Calculated properties

| formula | case | method | remark | result |
|---|---|---|---|---|
| Ru at the coincidence interface of Mo(001) with TiN(001) | one solute atom per 0.79 nm², matched at 8:9 surface cells, rotated by 45°, TiN strained by -0.7% and -0.7% | r2SCAN meta-GGA | not checked against measurements; an idealized interface, with no sites tried inside the TiN | free-surface segregation energy of a solute from a substitutional site in bulk Mo to the TiN fracture surface (negative if bound) 2.33 eV |
| scandium solute at the Σ9 (114)[1-10] coincidence-site-lattice symmetric tilt boundary in bcc molybdenum | one segregated atom for every 0.84 nm² of boundary | r2SCAN meta-GGA | not checked against measurements | solute energy at the most stable free-surface site on either side of the fracture, relative to substitutional solution in bulk Mo (negative = segregates) -1.52 eV |
| Si at the coincidence interface of Mo(110) with Ru(0001) | one solute atom per 1.05 nm², matched at 15:16 surface cells, rotated by 24.7°, Ru strained by 3% and 0.9% | r2SCAN meta-GGA | not checked against measurements; an idealized interface, with no sites tried inside the Ru | free-surface segregation energy of a solute from a substitutional site in bulk Mo to the Mo fracture surface (negative if bound) -1.18 eV |
| Re segregant at the coincidence interface between Mo(110) and β-Si3N4(0001) | interfacial solute density of one atom per 1.05 nm², 15:2 surface cells in coincidence at 19.5°, Si3N4 side strained by 3.6% and 1.5% | r2SCAN meta-GGA | not checked against measurements; an idealized interface, with no sites tried inside the Si3N4; the fracture surfaces are metastable; may not be fully relaxed; includes a transfer of charge that parted faces wouldn't have | free-surface segregation energy of a solute from a substitutional site in bulk Mo to the Si3N4 fracture surface (negative if bound) 1.14 eV |